First-principles data

monoclinic ZrO2 (space group P21/c), interstitial N, net spin 0 μB at charge +5 and 1 μB at charge +4, in a metastable form at charge +5; HISS (remark: a lower electronic state was found; one charge is never the lowest (negative U); an unsure charge correction; the host also self-traps holes; such barriers missed their lab check, and real ones can be far lower); hole capture barrier E_b (classical, CCD, initial charge state q = +4): 0.18 eV; Marcus-theory energy barrier to hole capture, initial charge +4: 0.15 eV